First-principles data

At the HSE06 level, tetragonal magnesium scandium selenide (P-42m, no. 111) shows a volume of 29.5 Å³/atom.